Calculated properties

formula, system, theory, remark, result
"4H-SiC(000-1) slab whose top C atoms each carry one H, after adsorbing 2.0 HF per nm²", "reaction HF(g) → HF(surface, split or whole), A = 0.98 nm² per surface cell", r2SCAN+rVV10, "this method missed its lab check on metals; a rebuilt layer, which a real surface needn't reach; on the hexagonally stacked one of this polytype's two terraces", mean reaction energy (from zero up to this coverage) -0.93 eV; mean reaction energy (from 1.0 per nm² up to this coverage) -0.91 eV
"reconstructed, initially bare β-Si3N4(0001) surface with 0.7 HF/nm² adsorbed", "reaction HF(g) → HF(surface, split or whole), A = 1.50 nm² per surface cell", RPA@PBEsol//r2SCAN+rVV10, not checked against measurements; its edge-sharing tetrahedra may be unusually reactive, mean reaction energy (from zero up to this coverage) -4.12 eV
"rearranged form of bare monoclinic ZrO2(001), after replacing 5.6 O per nm² by S", "reaction O(surface) + H2S(g) → S(surface) + H2O(g), A = 1.07 nm² per surface cell", HSE06//r2SCAN+rVV10, "not checked against measurements; a rebuilt layer, which a real surface needn't reach", mean reaction energy (from zero up to this coverage) -0.02 eV; mean reaction energy (from 2.8 per nm² up to this coverage) 0.16 eV
"siloxane-bridged (0001) surface of α-quartz SiO2, initially bare, after substitution of 2 Cl for each of 1.4 O atoms per nm²", "reaction O(surface) + 2 HCl(g) → 2 Cl(surface) + H2O(g), A = 1.44 nm² per surface cell", HSE06//r2SCAN+rVV10, "not checked against measurements; a rebuilt layer, which a real surface needn't reach", mean reaction energy (from zero up to this coverage) 0.11 eV; mean reaction energy (from 0.7 per nm² up to this coverage) 0.31 eV
"diamond(100)-(2×1), with one H on each dimer atom, after replacing 1.0 H per nm² by Cl", "reaction H(surface) + 1/2 Cl2(g) → Cl(surface) + 1/2 H2(g), A = 1.01 nm² per surface cell", rev-vdW-DF2//r2SCAN+rVV10, r2SCAN+rVV10 missed its lab check on metals, mean reaction energy (from zero up to this coverage) -0.34 eV
"initially clean NiSi(010) (Pnma setting, b the shortest axis) after adsorption of 3.5 S/nm²", "reaction H2S(g) → S(surface) + H2(g), A = 1.13 nm² per surface cell", RPBE//r2SCAN+rVV10, "not checked against measurements; a rebuilt layer, which a real surface needn't reach; the starting surface has a lower form", mean reaction energy (from zero up to this coverage) -1.37 eV
"hydroxylated α-Al2O3(1-102), with 4.1 terminal OH and 4.1 bridging OH per nm², after replacing 5.8 OH per nm² by Cl", "reaction OH(surface) + HCl(g) → Cl(surface) + H2O(g), A = 1.22 nm² per surface cell", HSE06//r2SCAN+rVV10, "not checked against measurements; a rebuilt layer, which a real surface needn't reach; the starting surface has a lower form", mean reaction energy (from 2.5 per nm² up to this coverage) 0.39 eV
Br/Ir(100) with 13.6 Br atoms nm⁻² adsorbed on the originally clean surface, "reaction HBr(g) → Br(surface) + 1/2 H2(g), A = 1.18 nm² per surface cell", rev-vdW-DF2//r2SCAN+rVV10, "r2SCAN+rVV10 missed its lab check; a rebuilt layer, which a real surface needn't reach", mean reaction energy (from zero up to this coverage) -0.71 eV
"GaAs (110) surface, bare before adsorption, with 13.3 × 10¹⁴ F atoms/cm² adsorbed", "reaction HF(g) → F(surface) + 1/2 H2(g), A = 1.35 nm² per surface cell", rev-vdW-DF2//r2SCAN+rVV10, "r2SCAN+rVV10 missed its lab check on metals; a rebuilt layer, which a real surface needn't reach", mean reaction energy (from zero up to this coverage) -0.58 eV
"Cu2O(111), bare before modification, with each of 0.8 O per nm² replaced by 2 Cl", "reaction O(surface) + Cl2(g) → 2 Cl(surface) + 1/2 O2(g), A = 1.24 nm² per surface cell", rev-vdW-DF2//r2SCAN+rVV10, "not checked against measurements; a rebuilt layer, which a real surface needn't reach; its electronic state is in doubt", mean reaction energy (from zero up to this coverage) -2.32 eV
"S/Ge(100), coverage 3.1 S nm⁻², adsorbed on the clean p(2×2) buckled-dimer reconstruction", "reaction S(g) → S(surface), A = 1.28 nm² per surface cell", rev-vdW-DF2//r2SCAN+rVV10, "r2SCAN+rVV10 missed its lab check on metals; a rebuilt layer, which a real surface needn't reach", mean reaction energy (from zero up to this coverage) -4.12 eV
"tetragonal SrTiO3(001) with a TiO2 top layer, originally bare, after O-to-Cl substitution of 0.8 O per nm² at 2 Cl per replaced O", "reaction O(surface) + Cl2(g) → 2 Cl(surface) + 1/2 O2(g), A = 1.21 nm² per surface cell", RPBE//r2SCAN+rVV10, not checked against measurements, mean reaction energy (from zero up to this coverage) -0.98 eV
Si(111)-(2×2) with adatoms and rest atoms and 3.9 HBr nm⁻² adsorbed on the initially clean surface, "reaction HBr(g) → HBr(surface, split or whole), A = 1.53 nm² per surface cell", RPBE//r2SCAN+rVV10, "r2SCAN+rVV10 missed its lab check on metals; a rebuilt layer, which a real surface needn't reach", mean reaction energy (from zero up to this coverage) -2.16 eV; mean reaction energy (from 2.0 per nm² up to this coverage) -1.81 eV
S/W(110) with 4.7 S atoms nm⁻² adsorbed on the originally clean surface, "reaction H2S(g) → S(surface) + H2(g), A = 0.85 nm² per surface cell", RPBE//r2SCAN+rVV10, r2SCAN+rVV10 missed its lab check, mean reaction energy (from zero up to this coverage) -2.57 eV
"GaN(10-10), with one OH on each top Ga and one H on each top N, after adsorbing 2.0 HCl per nm²", "reaction HCl(g) → HCl(surface, split or whole), 0.99 nm² cell", HSE06//r2SCAN+rVV10, not checked against measurements, mean reaction energy (from zero up to this coverage) -0.94 eV; mean reaction energy (from 1.0 per nm² up to this coverage) -0.63 eV
"fluorinated rutile GeO2 (110) facet with 5.6 × 10¹⁴ terminal F/cm² and 5.6 × 10¹⁴ bridging F/cm², after replacement of 0.9 × 10¹⁴ O/cm² by 2 F each", "reaction O(surface) + F2(g) → 2 F(surface) + 1/2 O2(g), A = 1.07 nm² per surface cell", rev-vdW-DF2//r2SCAN+rVV10, "not checked against measurements; a rebuilt layer, which a real surface needn't reach; sensitive to the slab's thickness", mean reaction energy (from zero up to this coverage) -2.91 eV